{"formula": "Ga₂InAlCu₂Ag₂Se₄Te₄", "sg": "C2", "case": "+1% isotropic strain within the (100) plane", "xc": "CHGNet 0.3.0 (machine-learned potential)", "volume [Å³/atom]": 27.6}
{"formula": "MgCd2Zn3S6", "sg": "P3m1", "case": "+2% biaxial strain in the (11-20) plane", "xc": "PET-OMAD-S+D3(BJ) (machine-learned potential)", "energy relative to the unstrained cell [meV/atom]": 5.968, "mean in-plane stress, positive in tension [GPa]": 2.297}
{"formula": "CsAgAu2Se2", "sg": "C2/m", "case": "+1.6% biaxial strain in the (001) plane", "xc": "hybrid DFT (HSE06)", "calculated smallest direct gap [eV]": 2.996, "hole mass (harmonic mean over directions) [m_e]": 0.573, "energy relative to the unstrained cell [meV/atom]": 0.909, "mean in-plane stress, positive in tension [GPa]": 0.210}
{"formula": "InAsF6", "sg": "R-3", "xc": "DFT (r2SCAN)", "mean electron mass [m_e]": 0.83}